{"formula": "orthorhombic (Pca2_1) Hf0.5Zr0.5O2(111) ferroelectric capacitor with Ru(0001) electrodes at zero bias", "case": "6 cation planes thick, ordered alloy, at -2% biaxial strain, hcp Ru strained to fit the film, abrupt single-domain model, polarization counted from cubic fluorite", "xc": "RPBE on r2SCAN+rVV10 geometries", "remark": "the same calculation in r2SCAN+rVV10 missed its lab check; includes any change in the interface's bonding", "change in the electron barrier on polarization switching (pointing away from the electrode minus toward it) [eV]": -0.21}